DFT results

We ran RPBE ΔSCF on r²SCAN+rVV10 geometries on a surface Co atom (bonded to 9 Co, and to O and C of the adsorbate; 0.1 Å above the adsorbate-free surface's top heavy atom; one of 2 alike) beside reacted W(CO)6 (split into C5O5W (on Co) and CO (on Co)) on bare Co(0001) (coverage 1.19 per nm²) (remark: its lab check passed, but had no case like this; other products may be lower; about the mean of a spin-split line) and found that its Co 2p3/2 BE shift from the substrate signal is -0.21 eV.
When a surface Co atom (bonded to 7 Si, and to Cl of the adsorbate; 0.5 Å below the adsorbate-free surface's top heavy atom) beside reacted SiH3Cl (split into SiH3 (on Co and Si) and Cl (on Co and Si)) on adsorbate-free (111) surface of CoSi₂ with Si/Co/Si as its top three atomic layers (adsorbed at an areal density of 0.91/nm²) is calculated with RPBE ΔSCF on r²SCAN+rVV10 geometries (remark: its lab check passed, but had no case like this; other products may be lower), the Co 2p3/2 BE shift from the substrate signal is -0.32 eV.